Compound	Symmetry	Functional	Result
ScMn4Si2	P42/mnm	r²SCAN	maximum magnetic moment on an individual atom 3.02 Bohr magnetons; saturation magnetisation μ_0M_s 0.00 T; magnitude of the spin polarisation P at the Fermi energy 0.00 %; magnetic energy difference ΔE = E_other − E_FM (lowest-energy other order) -194 meV per magnetic atom
cubic Ti3PbN	Pm-3m	r²SCAN	maximum magnetic moment on an individual atom 0.64 Bohr magnetons; saturation magnetisation μ_0M_s 0.48 T; magnitude of the spin polarisation P at the Fermi energy 22 %; magnetic energy difference ΔE = E_other − E_FM (lowest-energy other order) 7 meV per magnetic atom
orthorhombic ThTcCo	Imma	r²SCAN	maximum magnetic moment on an individual atom 1.48 Bohr magnetons; saturation magnetisation μ_0M_s 0.00 T; magnitude of the spin polarisation P at the Fermi energy 0.00 %; magnetic energy difference ΔE = E_other − E_FM (lowest-energy other order) -41 meV per magnetic atom
tetragonal CuNi2CrO6	I41/amd	r²SCAN+U	maximum magnetic moment on an individual atom 1.58 Bohr magnetons; saturation magnetisation μ_0M_s 0.00 T